Calculated properties

[r²SCAN+rVV10] OH-terminated α-cristobalite SiO2(101) with 4.9 OH nm⁻² as single silanols, reaction O-AlMe2* + H2O2 → O-AlMe(OOH)* + CH4 (co-reactant's ligand exchange; following O-H* + AlMe3 → O-AlMe2* + CH4; the grafted Al is bonded to one O and one OH of the surface), A_cell = 1.63 nm²: TS bond length of the new Al-O bond = 1.86 Å, TS bond length of the new H-O bond = 1.32 Å, TS bond length of the new H-C bond = 1.38 Å, interatomic O-H distance at the TS for the shorter of two bonds that break = 1.11 Å, interatomic O-H distance at the TS for the longer of two bonds that break = 1.26 Å, TS bond length of the scissile Al-C bond = 2.09 Å